Simulation summary

formula & functional & result \\
\hline
Ge hopping along O-Ge(for Si⁴⁺)-O at a Si(001)/SiO2 interface, model A (around 1: Si-O-Si 118° and 132°) & HSE06 (CP2K, on relaxed structures, arrangements: 3) & formation energy relative to the atom in crystalline Si 2.84 eV; energy change in the hop -0.446 eV \\
O–Si(IV)–O pathway for silicon migration at the interface between (001) silicon and SiO$_2$ at a strain of +0.7% (model A, around site 18, 144° and 154° Si–O–Si angles) & HSE & formation energy relative to the atom in crystalline Si 2.84 eV; energy change in the hop 1.36 eV; migration barrier 2.01 eV \\